tetragonal (P42/nmc) HfO2 with Ti on 12.5% of the cation sites, clamped to the polar phase's (001) plane at -2% biaxial strain, in its own lowest orientation, one quasi-random Hf28Ti4O64 cell
functional: LDA
remark: not checked against measurements; the tetragonal cell is distorted, and is tetragonal only on average
average high-frequency dielectric constant ε$_∞$: 5.36

monoclinic HfO2 (P21/c), Cu on Hf's site, with the pure elements as reservoirs
functional: HSE06
remark: a hybrid suits this metal reservoir poorly; not checked against measurements
formation energy E$_f$ of the defect with charge -2 for a Fermi level at the top of the valence band: 14.96 eV
formation energy E$_f$ of the defect with charge -3 for a Fermi level at the top of the valence band: 19.35 eV

restructured a-Si$_3$N$_4$ with NH$_2$ and NH groups after adsorption of 0.9 HF molecules per nm², removal of one surface atom as NH3(g), periodic surface cell, 1.16 nm² in area
functional: rev-vdW-DF2//r2SCAN+rVV10
remark: not checked against measurements; a rebuilt layer, which a real surface needn't reach; an upper bound; one patch of a glass that a learned potential made
removal energy of the most easily removed site found, with surface species providing any ligands: 3.08 eV

gaseous SiF2(SMe), name: difluoro(methanethiolato)silicon
functional: ωB97X-D3(BJ)
silicon–fluorine distance (centre to ligand): 1.603 Å
silicon–sulfur distance: 2.113 Å
F–Si–F valence angle: 107 °
smallest ∠(F–Si–S): 107 °
max. bond angle F-Si-S: 111 °